Computed values

Crystal, Space group, Case, Method, Remark, Surface energy γ [J/m2]
SrSn₄, #63, "(110) facet, 18.3 Å thick layer", DFT (PBEsol), -, 0.57
TaNbWRu, #216, "(110) facet, 6.7 Å thick layer", DFT (PBEsol), -, 3.09
V₄Pt, #166, "(101̄1) facet, 3.5 Å thick layer", PET-MAD-S 1.6 (machine-learned potential), -, 2.69
HgAsP, #160, "(112̄0) facet, 8.7 Å thick layer", optB88-vdW, doubtful: it includes the strain energy of another functional's geometry, 0.67
FePd₃Au, #15, "(001) facet, 4.5 Å thick layer", r2SCAN meta-GGA, -, 1.41
Ga₃NP₂, #119, "(100) facet, 3.6 Å thick layer", PET-OMat-S (machine-learned potential), -, 0.49
LuPb2, I4/mmm, "(101) surface, 10.9 Å film", HSE06 hybrid DFT, doubtful: it includes the strain energy of another functional's geometry, 0.64
GaAl₄PAs₄, #44, "(010) facet, 10.0 Å thick layer", SevenNet-0 (machine-learned potential), -, 0.62
ScHfZnIn, #99, "(110) facet, 6.7 Å thick layer", DFT (PBEsol), -, 1.44
PtCu₂Al₂, #156, "(112̄0) facet, 4.1 Å thick layer", MACE-MPA-0 (machine-learned potential), -, 1.13
Hf₃RhAu₂Al₃, #189, "(101̄0) facet, 11.5 Å thick layer", MS-B86bl, doubtful: it includes the strain energy of another functional's geometry, 2.00
Sc6Se2S3, C2/m, "(010) surface, 5.5 Å film", r2SCAN+D3(BJ), doubtful: it includes the strain energy of another functional's geometry, 1.30